Simulation summary

compound, symmetry, case, theory, remark, result
the transition state for diffusion of Si into the stepped Mo(321) surface, -, "1.8 Si atoms/nm², between its most stable site on the surface and that 2.15 to 4.3 Å deep", rev-vdW-DF2, "a whole plane shifted sideways, so it may depend on the slab's size; the saddle leads to a state with a displaced host atom", largest host-lattice atomic displacement u_max 0.68 Å; host-lattice strain energy 4.86 eV
RhH(CO)₄···F pre-reaction complex for gas-phase abstraction leading to Rh(CO)₄ + HF, -, multiplicity = 2, PW6B95-D3(BJ)//ωB97X-D3(BJ), not checked against measurements, ΔH_298 with respect to the isolated reactants -167.3 kJ mol⁻¹
amorphous InGaZnO4 of low density (5.24 g/cm³), -, "Zn atom (bonded to 4 O; 3.18 Å from the defect) at interstitial H (charge +1; as a hydroxyl; nearest metals Zn at 2.4 Å, Zn at 2.4 Å, Zn at 2.7 Å, In at 2.8 Å and Ga at 2.9 Å)", HSE06 on r²SCAN geometries, such values missed their lab check; a learned potential made the glass; includes a lasting rearrangement of the glass, ⁶⁷Zn NQCC (C_Q) -10.8 MHz
VN, "P6̄m2, No. 187", "vacancy-mediated Ag diffusion, on the V sublattice, in a pair with one V vacancy", RPBE on r²SCAN geometries, the same calculation in r2SCAN missed its lab check; a structure wasn't relaxed in its final electronic state, E_a for diffusion at constant c_v 2.18 eV
amorphous ternary oxide containing gallium and zinc in a mole ratio of 1 to 2, -, "O atom (bonded to 4 Zn; 3.64 Å from the defect) at an O vacancy holding one H (charge +1; as H on metal; the missing O was bonded to 1 Ga and 3 Zn; nearest metals Ga at 1.7 Å, Zn at 2.2 Å, Zn at 2.3 Å, Zn at 2.6 Å and Zn at 3.4 Å)", LAK on r²SCAN geometries, such values missed their lab check; a learned potential made the glass, C_Q (e²qQ/h) of ¹⁷O 2.32 MHz
amorphous SiOCN with 11% H (modelled as Si40O40N18C10H14), -, "reaction Si-N + H2S → Si-SH + H-N of one molecule with one Si-N bond, at one 1.72 Å bond picked for a low transition state, with the attacked Si bonded to 1 O and 3 N, and the leaving N to 1 H and 2 Si at angles of 116° and 116° to the bond", r²SCAN on r²SCAN+rVV10 geometries, not checked against measurements; the glass is a bond-switching model, encounter complex energy relative to the infinitely separated molecule and glass -0.22 eV
clean silver (111) surface, -, "reaction W(CO)6 → W(CO)5* + CO* (dissociative adsorption), 1.15 nm² surface cell", rev-vdW-DF2//r²SCAN+rVV10, not checked against measurements, "reactant adsorption energy (negative if bound) -0.27 eV; reaction energy from separated reactants to product -0.11 eV; energy of reaction from isolated reactants to product, at the best site identified -0.23 eV"
α-cristobalite SiO₂(101) surface with 4.9 single silanol groups per nm², -, "band of the Hf-O stretch of OH bonded to Hf (one mode per cell) at the reacting site after the step Hf-O-H* + ZnEt2 → Hf-O-ZnEt* + C2H6 (earlier: HfCl4 binds at O-H and loses Cl as HCl, then H2O replaces the grafted group's Cl with OH, releasing HCl (three times)), cell area 1.6 nm²", r²SCAN+rVV10, the product may have lower forms, average length of the bonds undergoing the stretching vibration 1.985 Å; Cartesian force constant of the bonded pair projected onto the bond axis 17.5 eV/Å²
clean GaAs(110) slab, -, "N atom (bonded to 2 C and Zr, and to Ga of the surface; one of 2 alike) of intact adsorbed Zr(NMe2)4, adsorbed at a surface density of 0.74 × 10¹⁴ per cm²", PBEsol ΔSCF on r²SCAN+rVV10 geometries, not checked against measurements, N 1s core-level shift relative to N bonded to 2 C and Zr in gas-phase Zr(NMe2)4 0.77 eV
bulk BAs (F-43m) in which Se substitutes for 6.25% of the As (N_Se = 2.3×10²¹ cm⁻³), -, "non-SOC calculation, ordered array of neutral impurities, host at its undoped r2SCAN lattice constants", LAK on r²SCAN geometries, not checked against measurements, Fermi energy measured from the bottom of the conduction band 0.409 eV
"substrate-free HfO₂ film 6 cation layers thick, cut parallel to the (1̄11) plane of the monoclinic P21/c crystal", -, "with 2 H2O taken up on each face, doped with 1 Al for Hf and 1 interstitial H per 44 Å² cell, dopants in the outermost cation layer", r²SCAN+rVV10, not checked against measurements; sensitive to the arrangement of H; the k-mesh can miss a band edge, ionisation energy I for the face near the dopant sites 6.05 eV; ionization energy I of the face farther from the dopants 6.23 eV; electron affinity (EA) at the face closest to the dopants 1.73 eV; EA (far face) 1.91 eV; calculated bandgap (counting any surface states) 4.33 eV
zinc-blende BN, -, Si interstitial defect, DD-RSH-CAM, a lower state may be missing; the guest may have taken a host atom's site; this method missed its lab check on levels, "PL FWHM (300 K, electron capture, initial charge +2) 0.78 eV"